formula  space group  system  method  remark  result
monoclinic AgZnGaS3  Cm  Cr_Zn defect, optimal growth conditions for forming the defect  r2SCAN with HSE06 band edges  -  formation energy with Fermi level at valence band top (charge +2) 1.04 eV; formation energy with Fermi level at valence band top (charge +1) 0.72 eV; formation energy with Fermi level at valence band top (charge 0) 1.28 eV; formation energy with Fermi level at valence band top (charge -1) 3.03 eV
orthorhombic Mg2GaSbN4  Pmn2_1  Si_Ga defect  DD-RSH-CAM  -  transition level above valence band (+1/0) 3.19 eV; transition level below conduction band (+1/0) 0.03 eV
cubic Ca3Ni4Si4  I-43m  (100)-oriented surface, outermost layer 3 Ca, subsurface 2 Ni and, on the other side, outermost layer 2 Ni, subsurface 2 Si  r2SCAN  -  mean surface energy 1.48 J/m²; mean tensile surface stress averaged over directions 0.5 N/m
orthorhombic PrYbSe3  Cmcm  (021)-oriented surface, outermost layer half a layer of Yb, subsurface Se  r2SCAN+rVV10  -  tensile surface stress averaged over directions -0.3 N/m
CaAcAgTe3  P21/m  interstitial H, in the growth that favours it most  r2SCAN+rVV10 with HSE06 band edges  further charges may be stable  formation energy with Fermi level at valence band top (charge +1) 1.07 eV; formation energy with Fermi level at valence band top (charge 0) 2.04 eV; formation energy with Fermi level at valence band top (charge -1) 2.90 eV
monoclinic Cu2CdIn2Se5  Cm  (100)-oriented surface, outermost layer CuSe, subsurface InSe  r2SCAN+rVV10  -  work function 5.56 eV
cubic NaYRuH6  F-43m  H_i defect, optimal growth conditions for forming the defect  r2SCAN with HSE06 band edges  -  formation energy with Fermi level in mid gap 1.12 eV
cubic Ti2Co6B  Fm-3m  -  r2SCAN  -  site moments (Ti) -0.46 μB; site moments (Co) 0.77 μB; site moments (B) -0.06 μB
triclinic Na2Ni(SeO4)2·2H2O  P-1  (001)-oriented surface, outermost layer O2H, subsurface H  r2SCAN+U  -  outer atoms move out from slab middle (O) -0.02 Å; outer atoms move out from slab middle (H) 0.04 Å
monoclinic CsPd2Bi2  C2/m  Va_Bi[0] defect, Bi-rich  r2SCAN+rVV10  -  unrelaxed formation energy 2.17 eV; change of net moment 0.0 μB
monoclinic Mg2PdGa2  C2/m  (001)-oriented surface, outermost layer MgGa, subsurface MgPd  r2SCAN  -  tensile surface stress averaged over directions 0.3 N/m
tetragonal AgCuCdSiSe4  I-4  (001)-oriented surface, outermost layer Cu (out of AgCu), subsurface 2 Se, from the bulk band edges  r2SCAN  -  electron affinity 4.38 eV